| Compound | Case | Method | Result |
|---|---|---|---|
| an isolated pair of neutral In and Lu atoms | lowest electronic state found | scalar-relativistic r2SCAN | energy of the highest occupied orbital at an internuclear distance of 0.9 Å -3.81 eV; energy of the highest occupied orbital at an internuclear distance of 1 Å -3.51 eV; energy of the highest occupied orbital at an internuclear distance of 1.1 Å -4.19 eV; energy of the highest occupied orbital at an internuclear distance of 1.2 Å -4.27 eV; energy of the highest occupied orbital at an internuclear distance of 1.3 Å -4.29 eV; energy of the highest occupied orbital at an internuclear distance of 1.4 Å -3.94 eV |
| isolated neutral As–Ru atom pair | putative electronic ground state | scalar-relativistic r2SCAN | energy of the highest occupied orbital at an internuclear distance of 0.3 Å -2.19 eV; energy of the highest occupied orbital at an internuclear distance of 0.35 Å -5.01 eV; energy of the highest occupied orbital at an internuclear distance of 0.4 Å -5.60 eV; energy of the highest occupied orbital at an internuclear distance of 0.45 Å -5.19 eV; energy of the highest occupied orbital at an internuclear distance of 0.5 Å -4.89 eV; energy of the highest occupied orbital at an internuclear distance of 0.6 Å -3.59 eV |
| an isolated pair of neutral Cs and Ta atoms | lowest electronic state found | scalar-relativistic r2SCAN | energy of the highest occupied orbital at an internuclear distance of 2.6 Å -3.06 eV; energy of the highest occupied orbital at an internuclear distance of 2.8 Å -2.92 eV |
| an isolated pair of neutral Fe and Tl atoms | lowest electronic state found | scalar-relativistic r2SCAN | energy of the highest occupied orbital at an internuclear distance of 1.4 Å -4.18 eV; energy of the highest occupied orbital at an internuclear distance of 1.5 Å -4.13 eV; energy of the highest occupied orbital at an internuclear distance of 1.6 Å -4.22 eV; energy of the highest occupied orbital at an internuclear distance of 1.8 Å -3.59 eV; energy of the highest occupied orbital at an internuclear distance of 2 Å -4.12 eV; energy of the highest occupied orbital at an internuclear distance of 2.2 Å -4.21 eV |
| isolated neutral H–Os atom pair | putative electronic ground state | scalar-relativistic r2SCAN | energy of the highest occupied orbital at an internuclear distance of 0.3 Å -5.36 eV; energy of the highest occupied orbital at an internuclear distance of 0.35 Å -5.46 eV; energy of the highest occupied orbital at an internuclear distance of 0.4 Å -5.58 eV; energy of the highest occupied orbital at an internuclear distance of 0.45 Å -5.67 eV; energy of the highest occupied orbital at an internuclear distance of 0.5 Å -5.71 eV; energy of the highest occupied orbital at an internuclear distance of 0.6 Å -5.67 eV |
| isolated neutral Mo–Re atom pair | putative electronic ground state | scalar-relativistic r2SCAN | energy of the highest occupied orbital at an internuclear distance of 0.8 Å -3.48 eV; energy of the highest occupied orbital at an internuclear distance of 0.9 Å -3.49 eV; energy of the highest occupied orbital at an internuclear distance of 1 Å -3.39 eV; energy of the highest occupied orbital at an internuclear distance of 1.1 Å -3.33 eV; energy of the highest occupied orbital at an internuclear distance of 1.2 Å -3.42 eV; energy of the highest occupied orbital at an internuclear distance of 1.3 Å -3.47 eV |
| isolated neutral Zr–Rh atom pair | putative electronic ground state | scalar-relativistic r2SCAN | energy of the highest occupied orbital at an internuclear distance of 1.3 Å -3.27 eV; energy of the highest occupied orbital at an internuclear distance of 1.4 Å -3.28 eV; energy of the highest occupied orbital at an internuclear distance of 1.5 Å -3.23 eV; energy of the highest occupied orbital at an internuclear distance of 1.6 Å -3.19 eV; energy of the highest occupied orbital at an internuclear distance of 1.8 Å -2.74 eV; energy of the highest occupied orbital at an internuclear distance of 2 Å -3.03 eV |
| isolated neutral Mo–Pb atom pair | putative electronic ground state | scalar-relativistic r2SCAN | energy of the highest occupied orbital at an internuclear distance of 1.5 Å -3.67 eV; energy of the highest occupied orbital at an internuclear distance of 1.6 Å -3.82 eV; energy of the highest occupied orbital at an internuclear distance of 1.8 Å -4.38 eV; energy of the highest occupied orbital at an internuclear distance of 2 Å -4.76 eV; energy of the highest occupied orbital at an internuclear distance of 2.2 Å -4.49 eV; energy of the highest occupied orbital at an internuclear distance of 2.4 Å -4.30 eV |
| isolated neutral Rb–Cd atom pair | putative electronic ground state | scalar-relativistic r2SCAN | energy of the highest occupied orbital at an internuclear distance of 0.3 Å -4.04 eV; energy of the highest occupied orbital at an internuclear distance of 0.35 Å -2.76 eV; energy of the highest occupied orbital at an internuclear distance of 0.4 Å -2.63 eV; energy of the highest occupied orbital at an internuclear distance of 0.45 Å -2.62 eV; energy of the highest occupied orbital at an internuclear distance of 0.5 Å -3.63 eV; energy of the highest occupied orbital at an internuclear distance of 0.6 Å -3.11 eV |
| isolated neutral N–Ag atom pair | putative electronic ground state | scalar-relativistic r2SCAN | energy of the highest occupied orbital at an internuclear distance of 1 Å -5.37 eV; energy of the highest occupied orbital at an internuclear distance of 1.1 Å -5.41 eV; energy of the highest occupied orbital at an internuclear distance of 1.2 Å -5.50 eV; energy of the highest occupied orbital at an internuclear distance of 1.3 Å -5.59 eV; energy of the highest occupied orbital at an internuclear distance of 1.4 Å -5.64 eV; energy of the highest occupied orbital at an internuclear distance of 1.5 Å -5.64 eV |
| isolated neutral Sc–Tc atom pair | putative electronic ground state | scalar-relativistic r2SCAN | energy of the highest occupied orbital at an internuclear distance of 0.25 Å -5.60 eV; energy of the highest occupied orbital at an internuclear distance of 0.3 Å -5.49 eV; energy of the highest occupied orbital at an internuclear distance of 0.35 Å -3.98 eV; energy of the highest occupied orbital at an internuclear distance of 0.4 Å -5.20 eV; energy of the highest occupied orbital at an internuclear distance of 0.45 Å -4.67 eV; energy of the highest occupied orbital at an internuclear distance of 0.5 Å -3.62 eV |
| an isolated pair of neutral He and Ar atoms | lowest electronic state found | scalar-relativistic r2SCAN | energy of the highest occupied orbital at an internuclear distance of 0.05 Å -3.71 eV; energy of the highest occupied orbital at an internuclear distance of 0.07 Å -3.57 eV; energy of the highest occupied orbital at an internuclear distance of 0.1 Å -3.39 eV; energy of the highest occupied orbital at an internuclear distance of 0.125 Å -3.20 eV; energy of the highest occupied orbital at an internuclear distance of 0.15 Å -2.52 eV; energy of the highest occupied orbital at an internuclear distance of 0.2 Å -2.72 eV |
| isolated neutral Zn–Pd atom pair | putative electronic ground state | scalar-relativistic r2SCAN | energy of the highest occupied orbital at an internuclear distance of 2.2 Å -4.70 eV |
| isolated neutral V–Tl atom pair | putative electronic ground state | scalar-relativistic r2SCAN | energy of the highest occupied orbital at an internuclear distance of 2.2 Å -3.41 eV; energy of the highest occupied orbital at an internuclear distance of 2.4 Å -3.30 eV |
| an isolated pair of neutral Co and W atoms | lowest electronic state found | scalar-relativistic r2SCAN | energy of the highest occupied orbital at an internuclear distance of 1.3 Å -3.85 eV; energy of the highest occupied orbital at an internuclear distance of 1.4 Å -3.89 eV; energy of the highest occupied orbital at an internuclear distance of 1.5 Å -3.93 eV; energy of the highest occupied orbital at an internuclear distance of 1.6 Å -3.97 eV; energy of the highest occupied orbital at an internuclear distance of 1.8 Å -4.02 eV; energy of the highest occupied orbital at an internuclear distance of 2 Å -3.77 eV |
| an isolated pair of neutral H and Na atoms | lowest electronic state found | scalar-relativistic r2SCAN | energy of the highest occupied orbital at an internuclear distance of 0.25 Å -4.63 eV; energy of the highest occupied orbital at an internuclear distance of 0.3 Å -4.63 eV; energy of the highest occupied orbital at an internuclear distance of 0.35 Å -4.62 eV; energy of the highest occupied orbital at an internuclear distance of 0.4 Å -4.62 eV; energy of the highest occupied orbital at an internuclear distance of 0.45 Å -4.61 eV; energy of the highest occupied orbital at an internuclear distance of 0.5 Å -4.60 eV |
| an isolated pair of neutral Sc and Os atoms | lowest electronic state found | scalar-relativistic r2SCAN | energy of the highest occupied orbital at an internuclear distance of 0.3 Å -4.12 eV; energy of the highest occupied orbital at an internuclear distance of 0.35 Å -4.84 eV; energy of the highest occupied orbital at an internuclear distance of 0.4 Å -4.62 eV; energy of the highest occupied orbital at an internuclear distance of 0.45 Å -2.53 eV; energy of the highest occupied orbital at an internuclear distance of 0.5 Å -2.03 eV; energy of the highest occupied orbital at an internuclear distance of 0.6 Å -1.92 eV |
| isolated neutral Li–Ne atom pair | putative electronic ground state | scalar-relativistic r2SCAN | energy of the highest occupied orbital at an internuclear distance of 0.6 Å -2.75 eV; energy of the highest occupied orbital at an internuclear distance of 0.7 Å -2.86 eV; energy of the highest occupied orbital at an internuclear distance of 0.8 Å -2.92 eV; energy of the highest occupied orbital at an internuclear distance of 0.9 Å -2.93 eV; energy of the highest occupied orbital at an internuclear distance of 1 Å -2.92 eV; energy of the highest occupied orbital at an internuclear distance of 1.1 Å -2.91 eV |
| an isolated pair of neutral Ca and Zr atoms | lowest electronic state found | scalar-relativistic r2SCAN | energy of the highest occupied orbital at an internuclear distance of 2 Å -3.13 eV; energy of the highest occupied orbital at an internuclear distance of 2.2 Å -3.38 eV; energy of the highest occupied orbital at an internuclear distance of 2.4 Å -3.33 eV; energy of the highest occupied orbital at an internuclear distance of 2.6 Å -3.19 eV |
| isolated neutral Cr–W atom pair | putative electronic ground state | scalar-relativistic r2SCAN | energy of the highest occupied orbital at an internuclear distance of 0.7 Å -3.23 eV; energy of the highest occupied orbital at an internuclear distance of 0.8 Å -3.63 eV; energy of the highest occupied orbital at an internuclear distance of 0.9 Å -3.74 eV; energy of the highest occupied orbital at an internuclear distance of 1 Å -3.74 eV; energy of the highest occupied orbital at an internuclear distance of 1.1 Å -3.73 eV; energy of the highest occupied orbital at an internuclear distance of 1.2 Å -3.78 eV |
| isolated neutral Sr–In atom pair | putative electronic ground state | scalar-relativistic r2SCAN | energy of the highest occupied orbital at an internuclear distance of 1.3 Å -2.88 eV; energy of the highest occupied orbital at an internuclear distance of 1.4 Å -2.81 eV; energy of the highest occupied orbital at an internuclear distance of 1.5 Å -2.73 eV; energy of the highest occupied orbital at an internuclear distance of 1.6 Å -3.36 eV; energy of the highest occupied orbital at an internuclear distance of 1.8 Å -3.35 eV; energy of the highest occupied orbital at an internuclear distance of 2 Å -3.38 eV |
| isolated neutral Ag–Bi atom pair | putative electronic ground state | scalar-relativistic r2SCAN | energy of the highest occupied orbital at an internuclear distance of 0.9 Å -6.42 eV; energy of the highest occupied orbital at an internuclear distance of 1 Å -6.41 eV; energy of the highest occupied orbital at an internuclear distance of 1.1 Å -6.40 eV; energy of the highest occupied orbital at an internuclear distance of 1.2 Å -5.39 eV; energy of the highest occupied orbital at an internuclear distance of 1.3 Å -4.99 eV; energy of the highest occupied orbital at an internuclear distance of 1.4 Å -4.94 eV |
| an isolated pair of neutral Rh atoms | lowest electronic state found | scalar-relativistic r2SCAN | energy of the highest occupied orbital at an internuclear distance of 0.8 Å -4.22 eV; energy of the highest occupied orbital at an internuclear distance of 0.9 Å -4.36 eV; energy of the highest occupied orbital at an internuclear distance of 1 Å -4.31 eV; energy of the highest occupied orbital at an internuclear distance of 1.1 Å -4.37 eV; energy of the highest occupied orbital at an internuclear distance of 1.2 Å -4.14 eV; energy of the highest occupied orbital at an internuclear distance of 1.3 Å -3.46 eV |
| isolated neutral Cd–In atom pair | putative electronic ground state | scalar-relativistic r2SCAN | energy of the highest occupied orbital at an internuclear distance of 0.35 Å -5.14 eV; energy of the highest occupied orbital at an internuclear distance of 0.4 Å -3.91 eV; energy of the highest occupied orbital at an internuclear distance of 0.45 Å -4.37 eV; energy of the highest occupied orbital at an internuclear distance of 0.5 Å -5.57 eV; energy of the highest occupied orbital at an internuclear distance of 0.6 Å -4.19 eV; energy of the highest occupied orbital at an internuclear distance of 0.7 Å -3.25 eV |
| an isolated pair of neutral Zr and Pb atoms | lowest electronic state found | scalar-relativistic r2SCAN | energy of the highest occupied orbital at an internuclear distance of 2.4 Å -3.74 eV; energy of the highest occupied orbital at an internuclear distance of 2.6 Å -4.00 eV |
| an isolated pair of neutral Ba and Ir atoms | lowest electronic state found | scalar-relativistic r2SCAN | energy of the highest occupied orbital at an internuclear distance of 0.9 Å -2.77 eV; energy of the highest occupied orbital at an internuclear distance of 1 Å -2.78 eV; energy of the highest occupied orbital at an internuclear distance of 1.1 Å -2.76 eV; energy of the highest occupied orbital at an internuclear distance of 1.2 Å -2.76 eV; energy of the highest occupied orbital at an internuclear distance of 1.3 Å -2.80 eV; energy of the highest occupied orbital at an internuclear distance of 1.4 Å -2.87 eV |
| isolated neutral Ga–Hg atom pair | putative electronic ground state | scalar-relativistic r2SCAN | energy of the highest occupied orbital at an internuclear distance of 0.35 Å -3.05 eV; energy of the highest occupied orbital at an internuclear distance of 0.4 Å -4.15 eV; energy of the highest occupied orbital at an internuclear distance of 0.45 Å -4.22 eV; energy of the highest occupied orbital at an internuclear distance of 0.5 Å -4.03 eV; energy of the highest occupied orbital at an internuclear distance of 0.6 Å -4.16 eV; energy of the highest occupied orbital at an internuclear distance of 0.7 Å -4.61 eV |
| isolated neutral Ar–V atom pair | putative electronic ground state | scalar-relativistic r2SCAN | energy of the highest occupied orbital at an internuclear distance of 1.1 Å -4.07 eV; energy of the highest occupied orbital at an internuclear distance of 1.2 Å -3.77 eV; energy of the highest occupied orbital at an internuclear distance of 1.3 Å -3.51 eV; energy of the highest occupied orbital at an internuclear distance of 1.4 Å -3.28 eV; energy of the highest occupied orbital at an internuclear distance of 1.5 Å -3.02 eV; energy of the highest occupied orbital at an internuclear distance of 1.6 Å -2.83 eV |
| isolated neutral Li–Bi atom pair | putative electronic ground state | scalar-relativistic r2SCAN | energy of the highest occupied orbital at an internuclear distance of 0.9 Å -5.81 eV; energy of the highest occupied orbital at an internuclear distance of 1 Å -5.63 eV; energy of the highest occupied orbital at an internuclear distance of 1.1 Å -5.47 eV; energy of the highest occupied orbital at an internuclear distance of 1.2 Å -5.32 eV; energy of the highest occupied orbital at an internuclear distance of 1.3 Å -5.18 eV; energy of the highest occupied orbital at an internuclear distance of 1.4 Å -5.05 eV |
| isolated neutral S–Cl atom pair | putative electronic ground state | scalar-relativistic r2SCAN | energy of the highest occupied orbital at an internuclear distance of 0.45 Å -7.09 eV; energy of the highest occupied orbital at an internuclear distance of 0.5 Å -6.03 eV; energy of the highest occupied orbital at an internuclear distance of 0.6 Å -3.82 eV; energy of the highest occupied orbital at an internuclear distance of 0.7 Å -2.83 eV; energy of the highest occupied orbital at an internuclear distance of 0.8 Å -3.60 eV; energy of the highest occupied orbital at an internuclear distance of 0.9 Å -2.86 eV |
| isolated neutral H–P atom pair | putative electronic ground state | scalar-relativistic r2SCAN | energy of the highest occupied orbital at an internuclear distance of 0.05 Å -6.82 eV; energy of the highest occupied orbital at an internuclear distance of 0.07 Å -6.98 eV; energy of the highest occupied orbital at an internuclear distance of 0.1 Å -7.06 eV; energy of the highest occupied orbital at an internuclear distance of 0.125 Å -7.03 eV; energy of the highest occupied orbital at an internuclear distance of 0.15 Å -6.97 eV; energy of the highest occupied orbital at an internuclear distance of 0.2 Å -6.85 eV |
| isolated neutral Rb–Ir atom pair | putative electronic ground state | scalar-relativistic r2SCAN | energy of the highest occupied orbital at an internuclear distance of 0.8 Å -3.95 eV; energy of the highest occupied orbital at an internuclear distance of 0.9 Å -5.27 eV; energy of the highest occupied orbital at an internuclear distance of 1 Å -6.32 eV; energy of the highest occupied orbital at an internuclear distance of 1.1 Å -5.96 eV; energy of the highest occupied orbital at an internuclear distance of 1.2 Å -5.70 eV; energy of the highest occupied orbital at an internuclear distance of 1.3 Å -5.50 eV |